Computed values

Formula & Symmetry & System & Method & Remark & Result \\
\hline
Cu1 Ir5 Mo1 W5 & Pm & - & r2SCAN+SOC & - & density of states within about 0.4 eV of the Fermi level 0.571 states/eV per atom \\
Bi2 Cd1 Cu2 Sn1 & P$\bar{4}$m2 & - & DFT-PBEsol & doubtful & density of states within about 0.4 eV of the Fermi level 0.354 states/eV per atom; energy of mixing from CuSnBi and CuCdBi in the F-43m structure 10.47 meV/atom \\
Ga5NAs4 & Imm2 & neutral Ga vacancy (next to 1 N), 30-atom cell & DFT-PBEsol & - & density of states within about 0.4 eV of the Fermi level 0.271 states/eV per atom \\
LaScPt2Ge2 & C2/m & - & SOGGA11 & - & density of states within about 0.4 eV of the Fermi level 0.405 states/eV per atom \\
Ru1 Sc6 Se1 Te1 & P$\bar{6}$ & - & LDA (VWN) & - & density of states within about 0.4 eV of the Fermi level 1.022 states/eV per atom \\
Cr3Si-type trimolybdenum silicide & - & W$_\text{Mo}$ defect, substituted fraction x = 1/24 & vdW-DF2 & - & density of states within about 0.4 eV of the Fermi level 0.495 states/eV per atom \\
Au1 Ba2 Pd3 Sn4 & P$\bar{4}$m2 & neutral Pd$_\text{i}$ defect, 30 atoms per supercell & optB88-vdW & - & density of states within about 0.4 eV of the Fermi level 0.508 states/eV per atom \\
CsCl-type RhIn & Pm$\bar{3}$m & Zr$_\text{In}$ defect, with 12.5% zirconium & r2SCAN+SOC & - & density of states within about 0.4 eV of the Fermi level 0.486 states/eV per atom \\
Mg4 Pd1 Zn2 & R$\bar{3}$m & - & DFT-r2SCAN & - & density of states within about 0.4 eV of the Fermi level 0.310 states/eV per atom \\
hafnium disilicide & C2/c & Sn$_\text{Si}$ defect (next to 4 Hf and 4 Si), substituted fraction x = 1/20 & HISS & - & density of states within about 0.4 eV of the Fermi level 0.210 states/eV per atom \\
InTeS & Cmcm & Bi substituting for Te, 1 in 12 & DFT-r2SCAN & - & density of states within about 0.4 eV of the Fermi level 0.173 states/eV per atom \\
C2 Ga2 Mn1 V3 & P3m1 & Pb$_\text{Ga}$ defect (next to 6 Ga and 6 V), with 25% lead & DFT-r2SCAN & - & density of states within about 0.4 eV of the Fermi level 0.548 states/eV per atom; spin polarisation near the Fermi level -9.13 %; net spin moment of the cell 4.812 μB; largest spin moment on one atom 2.586 μB \\
In1 Pd5 Se1 & P4/mmm & - & HSEsol & - & density of states within about 0.4 eV of the Fermi level 0.321 states/eV per atom \\
MAX-phase Ti$_2$GaN & - & Hg$_\text{Ga}$ defect, substituted fraction x = 1/8 & DFT-HSE06 & - & density of states within about 0.4 eV of the Fermi level 0.317 states/eV per atom \\
Co5 Ta1 & Cmmm & Hf$_\text{Ta}$ defect, substituted fraction x = 1/6 & DFT-r2SCAN & - & density of states within about 0.4 eV of the Fermi level 0.709 states/eV per atom; spin polarisation near the Fermi level -55.70 %; net spin moment of the cell 39.14 μB; largest spin moment on one atom 1.766 μB \\
MnAu7 & I4/mmm & - & DFT-HSE06 & - & density of states within about 0.4 eV of the Fermi level 0.263 states/eV per atom; largest spin moment on one atom 4.625 μB \\
ordered Ta$_{0.2}$Nb$_{0.8}$N & Cm & O$_\text{N}$ defect (site 4 of 5), with 20% oxygen & DFT-PBEsol & - & density of states within about 0.4 eV of the Fermi level 0.316 states/eV per atom \\
CrMo3C2N2 & P3m1 & neutral N-on-C antisite (next to 6 Mo), 32-atom cell & DFT-r2SCAN & - & density of states within about 0.4 eV of the Fermi level 0.376 states/eV per atom \\
ordered CaRu$_2$BSn$_{0.5}$Si$_{1.5}$ & I4mm & - & DFT-r2SCAN & - & density of states within about 0.4 eV of the Fermi level 0.302 states/eV per atom; energy of mixing from CaRu2BSi2 and CaRu2BSn2 in the P4/mmm structure 11.37 meV/atom \\
In2Al4N3P3 & Cm & Se substituting for P (next to 2 Al and 2 In), 16.7% Se & HISS & - & density of states within about 0.4 eV of the Fermi level 0.119 states/eV per atom \\
IrCuZn6 & Pmm2 & Hg substituting for Zn (site 1 of 4), 1 in 24 & DFT-HSE06 & - & density of states within about 0.4 eV of the Fermi level 0.241 states/eV per atom \\
C1 Ge3 Si2 Sn2 & Cmm2 & P$_\text{C}$ defect (next to 4 Sn), with 25% phosphorus & DFT-HSE06 & - & density of states within about 0.4 eV of the Fermi level 0.089 states/eV per atom \\
Ge1 Ta1 Ti1 & I4/mmm & - & DFT-PBEsol & - & density of states within about 0.4 eV of the Fermi level 0.614 states/eV per atom \\
S3 Zr2 & P$\bar{3}$1c & neutral V$_\text{Zr}$ defect (site 1 of 3), 40 atoms per supercell & optPBE-vdW & - & density of states within about 0.4 eV of the Fermi level 0.394 states/eV per atom \\
C15 TaV$_2$ & - & Nb$_\text{Ta}$ defect, substituted fraction x = 1/8 & optPBE-vdW & - & density of states within about 0.4 eV of the Fermi level 1.378 states/eV per atom \\
Mo1 Nb1 Se3 Te1 & P$\bar{3}$m1 & - & rVV10 & - & density of states within about 0.4 eV of the Fermi level 0.479 states/eV per atom \\
Au8 Ca2 Sn1 & P$\bar{1}$ & - & DFT-r2SCAN & - & density of states within about 0.4 eV of the Fermi level 0.319 states/eV per atom \\
Ga1 Rh7 & Fm$\bar{3}$m & neutral V$_\text{Ga}$ defect, 32 atoms per supercell & DFT-PBEsol & - & density of states within about 0.4 eV of the Fermi level 1.107 states/eV per atom \\
Ir1 Rh6 Zn1 & P4/mmm & neutral V$_\text{Zn}$ defect, 32 atoms per supercell & HSE12s & - & density of states within about 0.4 eV of the Fermi level 0.693 states/eV per atom \\
In4 Ir2 Y3 & P$\bar{6}$ & Au$_\text{Ir}$ defect (next to 3 In and 6 Y), with 8.33% gold & DFT-PBEsol & - & density of states within about 0.4 eV of the Fermi level 0.556 states/eV per atom \\
In5Ga3Te8 & I4/mmm & - & DFT-HSE06 & - & density of states within about 0.4 eV of the Fermi level 0.360 states/eV per atom \\
Co1 Fe4 Sb4 & I4/m & - & DFT-r2SCAN & - & density of states within about 0.4 eV of the Fermi level 0.620 states/eV per atom; spin polarisation near the Fermi level -34.76 %; largest spin moment on one atom 2.543 μB \\